| Crystal | Symmetry | System | Method | Result |
|---|---|---|---|---|
| MgYCu intermetallic | Pbcm | gold substituting for magnesium (Au_Mg), 1 out of 8 | PBEsol | density of states within about 0.4 eV of the Fermi energy 0.692 states/eV per atom |
| LiNiH3 | R-3m | - | HSEsol | computed Eg 0.00 eV |
| LaPdNi4 | Cmmm | neutral Ni vacancy (11-fold site), 36-atom cell | PBEsol | density of states within about 0.4 eV of the Fermi energy 1.226 states/eV per atom; electron spin polarization in an energy window around EF -19.66 %; net μ_spin per cell 4.928 μ_B; maximum spin magnetic moment on a single atom 0.265 μ_B |
| SrCa₂LaNi₈ intermetallic | R3m | - | PBEsol | density of states within about 0.4 eV of the Fermi energy 0.763 states/eV per atom; alloy formation enthalpy from the R3m parent compounds Ca₃LaNi₈ and Sr₃LaNi₈ 4.077 meV/atom |